Relaxed structures from a DFT study of Si2H6 adsorbed on bare GaN(10-10)

They can include metastable forms and reference structures, such as a clean host or a free molecule. Learned potentials proposed many of the starting structures, and made any amorphous part.

A slab (Ga48H6N48Si2), relaxed in r2SCAN+rVV10 with the first 48 atoms held:
104
Lattice="10.8451 0 0 -4.9375 9.0948 0 0 0 30" pbc="T T F"
N 8.517 0.959 5
N 0.464 2.475 5
N 3.256 3.991 5
N 6.048 5.507 5
N -2.005 7.022 5
N 0.787 8.538 5
Ga 1.319 0.9 5.248
Ga 4.111 2.416 5.248
Ga 6.903 3.932 5.249
Ga -1.15 5.448 5.248
Ga 1.642 6.963 5.248
Ga 4.434 8.479 5.248
Ga 6.825 0.746 5.797
Ga -1.228 2.262 5.797
Ga 1.564 3.777 5.797
Ga 4.356 5.293 5.797
Ga -3.697 6.809 5.797
Ga -0.904 8.325 5.797
N 3.105 0.939 5.881
N 5.897 2.455 5.882
N -2.155 3.97 5.882
N 0.637 5.486 5.881
N 3.429 7.002 5.881
N -4.624 8.518 5.881
N 7.118 0.207 7.729
N -0.935 1.723 7.729
N 1.857 3.238 7.729
N 4.649 4.754 7.729
N -3.404 6.27 7.729
N -0.612 7.786 7.729
Ga -0.011 0.02 7.779
Ga 2.781 1.536 7.779
Ga 5.574 3.052 7.779
Ga -2.48 4.567 7.779
Ga 0.313 6.083 7.779
Ga 3.105 7.599 7.779
N 1.699 0.199 8.649
Ga 8.215 1.515 8.622
N 4.491 1.715 8.649
Ga 0.163 3.03 8.622
N 7.283 3.232 8.65
Ga 2.955 4.546 8.622
N -0.769 4.747 8.649
Ga 5.747 6.062 8.622
N 2.023 6.262 8.649
Ga -2.306 7.577 8.622
N 4.815 7.778 8.649
Ga 0.486 9.093 8.622
Ga 1.398 0.755 10.509
N 8.518 0.955 10.479
Ga 4.189 2.273 10.509
N 0.467 2.472 10.479
Ga 6.978 3.792 10.506
N 3.259 3.99 10.48
Ga -1.073 5.308 10.505
N 6.051 5.507 10.479
Ga 1.72 6.821 10.509
N -2.006 7.02 10.479
Ga 4.513 8.334 10.509
N 0.786 8.535 10.48
Ga 6.806 0.777 11.343
Ga -1.244 2.291 11.341
Ga 1.548 3.81 11.343
N 3.092 0.966 11.402
N 5.886 2.481 11.404
N -2.168 3.994 11.395
Ga 4.344 5.329 11.352
N 0.621 5.51 11.404
Ga -3.715 6.843 11.361
N 3.413 7.028 11.402
Ga -0.928 8.355 11.351
N -4.639 8.545 11.399
N 7.133 0.184 13.242
N -0.921 1.697 13.24
N 1.868 3.213 13.242
N 4.662 4.733 13.239
N -3.394 6.251 13.238
N -0.601 7.764 13.239
Ga 2.794 1.499 13.335
Ga 5.587 3.026 13.331
Ga -2.467 4.545 13.306
Ga 0.326 6.058 13.331
Ga 3.129 7.569 13.335
Ga -4.927 9.076 13.331
Ga 5.343 0.145 13.864
Ga 8.138 1.663 13.862
Ga 0.081 3.176 13.862
Ga 2.875 4.693 13.864
Ga 5.676 6.193 13.934
Ga -2.378 7.708 13.934
N 1.696 0.203 14.137
N 4.491 1.72 14.136
N 7.288 3.241 14.138
N -0.78 4.749 14.139
N 2.019 6.266 14.136
N 4.814 7.783 14.137
H 5.988 5.358 15.73
H -1.848 6.991 15.728
Si 6.807 4.972 16.937
Si -1.972 6.096 16.937
H 6.883 3.503 17.037
H -0.78 5.235 17.04
H 6.022 5.52 18.075
H -2.007 7.056 18.072

A slab (Ga48H6N48Si2), relaxed in r2SCAN+rVV10 with the first 48 atoms held:
104
Lattice="10.8451 0 0 -4.9375 9.0948 0 0 0 30" pbc="T T F"
N 8.517 0.959 5
N 0.464 2.475 5
N 3.256 3.991 5
N 6.048 5.507 5
N -2.005 7.022 5
N 0.787 8.538 5
Ga 1.319 0.9 5.248
Ga 4.111 2.416 5.248
Ga 6.903 3.932 5.249
Ga -1.15 5.448 5.248
Ga 1.642 6.963 5.248
Ga 4.434 8.479 5.248
Ga 6.825 0.746 5.797
Ga -1.228 2.262 5.797
Ga 1.564 3.777 5.797
Ga 4.356 5.293 5.797
Ga -3.697 6.809 5.797
Ga -0.904 8.325 5.797
N 3.105 0.939 5.881
N 5.897 2.455 5.882
N -2.155 3.97 5.882
N 0.637 5.486 5.881
N 3.429 7.002 5.881
N -4.624 8.518 5.881
N 7.118 0.207 7.729
N -0.935 1.723 7.729
N 1.857 3.238 7.729
N 4.649 4.754 7.729
N -3.404 6.27 7.729
N -0.612 7.786 7.729
Ga -0.011 0.02 7.779
Ga 2.781 1.536 7.779
Ga 5.574 3.052 7.779
Ga -2.48 4.567 7.779
Ga 0.313 6.083 7.779
Ga 3.105 7.599 7.779
N 1.699 0.199 8.649
Ga 8.215 1.515 8.622
N 4.491 1.715 8.649
Ga 0.163 3.03 8.622
N 7.283 3.232 8.65
Ga 2.955 4.546 8.622
N -0.769 4.747 8.649
Ga 5.747 6.062 8.622
N 2.023 6.262 8.649
Ga -2.306 7.577 8.622
N 4.815 7.778 8.649
Ga 0.486 9.093 8.622
Ga 1.398 0.754 10.509
N 8.516 0.956 10.48
Ga 4.19 2.271 10.509
N 0.465 2.471 10.479
Ga 6.981 3.789 10.511
N 3.259 3.988 10.479
Ga -1.075 5.307 10.505
N 6.052 5.507 10.481
Ga 1.719 6.824 10.505
N -2.002 7.022 10.479
Ga 4.512 8.336 10.509
N 0.786 8.536 10.479
Ga 9.599 2.293 11.344
Ga 1.548 3.807 11.342
Ga 4.341 5.326 11.344
Ga 6.802 0.776 11.352
N 3.091 0.966 11.4
N 5.884 2.482 11.403
N -2.167 3.997 11.405
N 0.624 5.51 11.395
Ga -3.709 6.845 11.352
N 3.413 7.026 11.404
Ga -0.923 8.359 11.361
N 6.205 8.544 11.403
N 7.129 0.185 13.239
N -0.919 1.7 13.244
N 1.871 3.213 13.241
N 4.66 4.729 13.243
N -3.391 6.249 13.24
N -0.602 7.767 13.239
Ga 2.802 1.497 13.332
Ga 5.586 3.015 13.336
Ga -2.466 4.543 13.332
Ga 0.325 6.061 13.307
Ga 3.119 7.574 13.332
Ga -4.924 9.085 13.336
Ga 5.351 0.129 13.933
Ga 8.135 1.661 13.865
Ga 0.085 3.179 13.863
Ga 2.873 4.691 13.863
Ga 5.668 6.209 13.865
Ga -2.376 7.709 13.935
N 1.699 0.204 14.138
N 4.488 1.718 14.138
N 7.283 3.237 14.137
N -0.765 4.758 14.14
N 2.013 6.264 14.138
N 4.811 7.782 14.138
H -2.068 6.874 15.734
H 0.939 8.502 15.733
Si -1.246 6.478 16.937
Si 0.823 7.599 16.936
H -1.175 5.009 17.037
H 2.018 6.74 17.026
H -2.024 7.026 18.079
H 0.791 8.552 18.078

A slab (Ga48H6N48Si2), relaxed in r2SCAN+rVV10 with the first 48 atoms held:
104
Lattice="10.8451 0 0 -4.9375 9.0948 0 0 0 30" pbc="T T F"
N 8.517 0.959 5
N 0.464 2.475 5
N 3.256 3.991 5
N 6.048 5.507 5
N -2.005 7.022 5
N 0.787 8.538 5
Ga 1.319 0.9 5.248
Ga 4.111 2.416 5.248
Ga 6.903 3.932 5.249
Ga -1.15 5.448 5.248
Ga 1.642 6.963 5.248
Ga 4.434 8.479 5.248
Ga 6.825 0.746 5.797
Ga -1.228 2.262 5.797
Ga 1.564 3.777 5.797
Ga 4.356 5.293 5.797
Ga -3.697 6.809 5.797
Ga -0.904 8.325 5.797
N 3.105 0.939 5.881
N 5.897 2.455 5.882
N -2.155 3.97 5.882
N 0.637 5.486 5.881
N 3.429 7.002 5.881
N -4.624 8.518 5.881
N 7.118 0.207 7.729
N -0.935 1.723 7.729
N 1.857 3.238 7.729
N 4.649 4.754 7.729
N -3.404 6.27 7.729
N -0.612 7.786 7.729
Ga -0.011 0.02 7.779
Ga 2.781 1.536 7.779
Ga 5.574 3.052 7.779
Ga -2.48 4.567 7.779
Ga 0.313 6.083 7.779
Ga 3.105 7.599 7.779
N 1.699 0.199 8.649
Ga 8.215 1.515 8.622
N 4.491 1.715 8.649
Ga 0.163 3.03 8.622
N 7.283 3.232 8.65
Ga 2.955 4.546 8.622
N -0.769 4.747 8.649
Ga 5.747 6.062 8.622
N 2.023 6.262 8.649
Ga -2.306 7.577 8.622
N 4.815 7.778 8.649
Ga 0.486 9.093 8.622
Ga 1.39 0.762 10.508
N 8.522 0.967 10.486
Ga 4.188 2.281 10.508
N 0.471 2.478 10.476
Ga 6.978 3.795 10.508
N 3.249 3.987 10.475
Ga -1.085 5.309 10.477
N 6.039 5.507 10.487
Ga 1.723 6.834 10.477
N -2.005 7.024 10.479
Ga 4.508 8.341 10.507
N 0.785 8.539 10.479
Ga 6.804 0.787 11.35
N 0.637 5.485 11.344
Ga 7.125 6.849 11.35
Ga -0.936 8.382 11.35
N 3.083 0.981 11.399
Ga -1.209 2.29 11.384
N 5.887 2.491 11.406
Ga 1.572 3.764 11.415
N -2.148 4.003 11.407
Ga 4.322 5.293 11.384
N 3.398 7.013 11.407
N 6.196 8.546 11.406
Ga 0.332 6.047 13.114
N 7.133 0.179 13.235
N -3.389 6.242 13.235
N -0.592 7.749 13.206
Ga 0.004 0.006 13.344
Ga 2.782 1.534 13.34
N -0.907 1.74 13.254
Ga 5.577 3.031 13.343
N 1.842 3.267 13.27
Ga 8.346 4.522 13.271
N 4.619 4.74 13.254
Ga 3.153 7.591 13.271
Ga 5.353 0.12 13.936
Ga 8.154 1.656 13.861
Ga 5.662 6.19 13.861
Ga -2.37 7.703 13.936
N 1.706 0.194 14.114
N 4.493 1.706 14.114
N 7.294 3.235 14.133
N 4.806 7.772 14.133
N -0.758 4.799 14.163
N 1.973 6.282 14.163
Ga 0.197 2.997 14.271
Ga 2.964 4.5 14.272
H -1.825 6.734 15.642
H 0.927 8.229 15.641
Si -0.781 5.593 15.71
Si 1.317 6.733 15.709
H 0.332 2.689 15.785
H 3.149 4.219 15.786
H -1.216 4.774 16.863
H 2.239 6.654 16.864
